Formula  Space group  System  Functional  Remark  Result
ordered InP0.5As0.375Sb0.125  No. 156  neutral P vacancy (VP) (site 3 of 4), 48-atom simulation cell  N12  doubtful  total spin magnetic moment of the cell 0.001 μ_B; maximum local spin moment 0.000 μ_B
Ni3GaTe2  No. 194  sheet, 2-layer slab  rVV10  -  work function 4.44 eV
(11-20)-oriented Rh3NiGa2 surface  No. 164  film thickness 4.2 Å  DFT (r2SCAN)  -  surface energy σ 1.88 J/m^2
ordered Mg0.5Hg0.5Se0.5Te0.5  No. 25  Sb replacing Te (SbTe), substitution level 1/8  hybrid DFT (HSE06)  -  calculated maximum bandgap in the neighbourhood of the Fermi energy 0.902 eV; calculated occupied-unoccupied gap 0.000 eV